Simulation summary

r2SCAN+rVV10 gives monolayer α-In2Se3 (at +2% biaxial strain, uniform polarization reversal at fixed lattice, starting with the fourfold metal below and sixfold above, s is the path length over all atoms) (remark: not checked against measurements) an energy relative to the start at s = 0.27 Å of 4.7 meV per 5-atom cell, an energy relative to the start at s = 0.55 Å of 14.8 meV per 5-atom cell, an energy relative to the start at s = 0.83 Å of 28.9 meV per 5-atom cell, an energy relative to the start at s = 1.12 Å of 43.4 meV per 5-atom cell, an energy relative to the start at s = 1.4 Å of 53.4 meV per 5-atom cell and an energy relative to the start at s = 1.69 Å of 58.9 meV per 5-atom cell.